Simulation summary

Formula  Space group  Case  Method  Remark  Result
monoclinic SrHfTaNbO8  Cm  -  DFT-PBE  doubtful  directionally averaged hole effective mass (harmonic mean) 3.659 m_0
monoclinic AgAl3  P2/c  -  DFT-r2SCAN  -  near-Fermi-level density of states (DOS, window half-width ≈ 0.2 eV) 0.335 states/eV per atom
Ag2BrI  R3m  (11-20) surface, 8.9 Å film  RPBE+D3  -  ionisation energy 5.8 eV
rhombohedral RhPt  R-3m  neutral platinum vacancy, simulation box of 32 atoms  DFT-r2SCAN  -  near-Fermi-level density of states (DOS, window half-width ≈ 0.4 eV) 1.475 states/eV per atom